Task: estimate the DFT-r2SCAN result for an O atom (bonded to 2 In and 2 Ga; 2.70 Å from the defect) at an O vacancy holding one H (charge -1; as H on metal; the missing O was bonded to 1 In and 3 Ga; nearest metals Ga at 1.8 Å, Ga at 2.0 Å, In at 2.5 Å, Ga at 2.5 Å and Ga at 3.1 Å) in amorphous multicomponent oxide with In, Ga and Zn cations in a mole ratio of 1:4:1 (remark: such values missed their lab check; a learned potential made the glass; metals trap two of the electrons, and in HSE06 such forms are almost never as stable as charge +1).
Answer: C_Q(¹⁷O) -2.90 MHz and ηQ 0.87

Q: What does HSE06 on r2SCAN geometries give for an O atom (bonded to 2 In and 2 Zn; 3.26 Å from the defect) at interstitial H (charge -1; as a hydroxyl; nearest metals Zn at 2.4 Å, In at 2.5 Å, In at 2.5 Å, Ga at 2.7 Å and Ga at 2.7 Å) in amorphous In-Ga-Zn oxide (In:Ga:Zn = 2:3:1) (remark: such values missed their lab check; a learned potential made the glass; metals trap two of the electrons, and in HSE06 such forms are almost never as stable as charge +1)?
A: The C_Q(¹⁷O) is -2.11 MHz.

Task: estimate the HSE06 on r2SCAN geometries result for an O atom (bonded to 1 In, 1 Ga and 1 Zn; 3.07 Å from the defect) at an O vacancy (charge +2; the missing O was bonded to 4 In; nearest metals In at 2.2 Å, In at 2.4 Å, In at 2.5 Å, In at 2.5 Å and In at 3.0 Å) in amorphous In-Ga-Zn oxide (In:Ga:Zn = 3:2:1) (remark: such values missed their lab check; a learned potential made the glass).
Answer: C_Q(¹⁷O) 4.29 MHz

Task: estimate the r2SCAN with semicore states result for an O atom (bonded to 2 Ga and 1 Zn at 1.80 to 2.06 Å) in amorphous Ga-Zn-O with Ga:Zn = 5:1 (defect-free quenched configuration #4) (remark: such values missed their lab check; a learned potential made the glass).
Answer: C_Q(¹⁷O) 4.71 MHz

Q: What does r2SCAN with semicore states give for an O atom (bonded to 1 In and 3 Zn at 1.93 to 2.23 Å) in amorphous In-Zn-O with In:Zn = 1:5 (defect-free quenched configuration #6) (remark: such values missed their lab check; a learned potential made the glass)?
A: The C_Q(¹⁷O) is -1.82 MHz.

Q: What does HSE06 on r2SCAN geometries give for an O atom (bonded to 3 In; 3.86 Å from the defect) at an O vacancy holding one H (charge -1; as H on metal; the missing O was bonded to 4 In; nearest metals In at 2.0 Å, In at 2.2 Å, In at 2.4 Å, In at 2.6 Å and Ga at 3.4 Å) in amorphous In-Ga oxide (In:Ga = 2:1) (remark: such values missed their lab check; a learned potential made the glass; it may ionize in a larger cell; metals trap two of the electrons, and in HSE06 such forms are almost never as stable as charge +1; includes a lasting rearrangement of the glass)?
A: The C_Q(¹⁷O) is 4.28 MHz.

Q: What does HSE06 on r2SCAN geometries give for an O atom (bonded to 3 In and 1 Zn; 2.68 Å from the defect) at an O vacancy holding one H (charge -1; as H on metal; the missing O was bonded to 3 In; nearest metals In at 1.9 Å, In at 2.0 Å, In at 2.7 Å, Zn at 3.0 Å and Zn at 3.1 Å) in amorphous In-Zn-O with In:Zn = 2:1 (remark: such values missed their lab check; a learned potential made the glass; it may ionize in a larger cell; metals trap two of the electrons, and in HSE06 such forms are almost never as stable as charge +1)?
A: The C_Q(¹⁷O) is 1.70 MHz.

Task: estimate the DFT-r2SCAN result for an O atom (bonded to 1 In, 1 Ga and 1 Zn; 3.92 Å from the defect) at an O vacancy holding one H (charge -1; as H on metal; the missing O was bonded to 2 In and 2 Zn; nearest metals Zn at 1.7 Å, Zn at 1.9 Å, In at 2.4 Å, Zn at 2.5 Å and Ga at 3.2 Å) in amorphous multicomponent oxide with In, Ga and Zn cations in a mole ratio of 3:1:1 (remark: such values missed their lab check; a learned potential made the glass; it may ionize in a larger cell; metals trap two of the electrons, and in HSE06 such forms are almost never as stable as charge +1; includes a lasting rearrangement of the glass).
Answer: C_Q(¹⁷O) -3.69 MHz and ηQ 0.61

Q: What does r2SCAN with semicore states give for an O atom (bonded to 2 Ga and 1 Zn at 1.85 to 1.96 Å) in amorphous Ga-Zn-O with Ga:Zn = 1:2 (defect-free quenched configuration #7) (remark: such values missed their lab check; a learned potential made the glass)?
A: The C_Q(¹⁷O) is 5.26 MHz.

Q: What does HSE06 on r2SCAN geometries give for an O atom (bonded to 3 In and 1 Zn; to 1 In, 1 Ga and 1 Zn without the defect; 3.32 Å from the defect) at interstitial H (charge -1; as a hydroxyl; nearest metals Zn at 2.6 Å, Zn at 2.7 Å, In at 3.0 Å, Ga at 3.5 Å and In at 3.8 Å) in amorphous InGaZnO₄ with a low mass density of 4.75 g cm⁻³ (remark: such values missed their lab check; a learned potential made the glass; the structure isn't a minimum in HSE06; metals trap two of the electrons, and in HSE06 such forms are almost never as stable as charge +1; includes a lasting rearrangement of the glass)?
A: The C_Q(¹⁷O) is 1.65 MHz.

Task: estimate the r2SCAN with semicore states result for an O atom (bonded to 3 In at 2.08 to 2.16 Å) in amorphous multicomponent oxide with In, Ga and Zn cations in a mole ratio of 2:1:1 (defect-free quenched configuration #8) (remark: such values missed their lab check; a learned potential made the glass).
Answer: C_Q(¹⁷O) -2.99 MHz

Q: What does LAK on r2SCAN geometries give for an O atom (bonded to 3 Ga; 3.53 Å from the defect) at interstitial H (charge -1; as H on metal; nearest metals Ga at 1.5 Å, Ga at 2.3 Å, Ga at 2.9 Å, Ga at 3.3 Å and In at 3.4 Å) in amorphous In-Ga-O with In:Ga = 1:5 (remark: such values missed their lab check; a learned potential made the glass; usually not the lowest form at this charge)?
A: The C_Q(¹⁷O) is 4.59 MHz.